DFT results

Ru (ruthenium metal) (Fm3̄m, #225), Mo_Ru at the ISF on the (111) plane; r2SCAN (VASP) (remark: this method missed its lab check); Δγ per 1% of sites (dilute random solution estimate): -4.7 mJ/m²
Cu (copper) (Fm3̄m, #225), Ir_Cu at the ISF on the (111) plane; r2SCAN meta-GGA (remark: this method missed its lab check); Δγ per 1% of sites (dilute random solution estimate): 0.6 mJ/m²